First-principles data

Sr$_2$MgAg$_3$Zn$_4$ (P$\bar{4}$m2)
functional: DFT-r2SCAN
imaginary part of the interband dielectric function at 3 eV: 3.8
imaginary part of the interband dielectric function at 5 eV: 3.1